{"compound": "HfTa2Nb2C5", "space_group": "Cm", "system": "boron incorporated on the carbon sublattice (B_C) (next to 3 Nb and 3 Ta), 1/15 substitution", "method": "r2SCAN+SOC", "N(E) within ~0.4 eV of EF [states/eV per atom]": 0.285}
{"compound": "ordered Ta0.5Nb0.5C", "space_group": "P-3m1", "method": "GGA-PBEsol", "N(E) within ~0.2 eV of EF [states/eV per atom]": 0.444, "⟨vF⟩ [10⁵ m/s]": 4.353}
{"compound": "rutile-type ruthenium(IV) oxide", "system": "(100) face, t_film = 8.9 Å", "method": "GGA-PBEsol", "WF [eV]": 5.65, "experiment": "RuO2 (P42/mnm): work function = 5 eV (approximate, electrode)"}
{"compound": "B12P6As3Bi2Sb", "space_group": "Pm", "method": "r²SCAN", "remark": "doubtful", "computed electronic band gap [eV]": 0.44}
{"compound": "ScBSe3", "space_group": "I-4m2", "method": "r²SCAN", "remark": "doubtful: it includes the strain energy of another functional's geometry", "ΔEf [eV atom⁻¹]": -0.80}
{"compound": "GaInAsSb", "space_group": "P3m1", "system": "neutral missing gallium atom (v_Ga) (next to 4 As), relative to the pure elements, supercell of 36 atoms", "method": "r2SCAN+rVV10", "remark": "doubtful: it includes the strain energy of another functional's geometry", "E_form [eV]": 3.32}
{"compound": "NiAs-type platinum monobismuthide", "system": "(10-10) face, t_film = 7.6 Å", "method": "SevenNet-0 (machine-learned potential)", "E_surf [J m-2]": 0.44}
{"compound": "CoSn2 (cobalt distannide)", "space_group": "I4/mcm", "system": "(101) face, t_film = 10.2 Å", "method": "GGA-PBE", "WF [eV]": 4.32}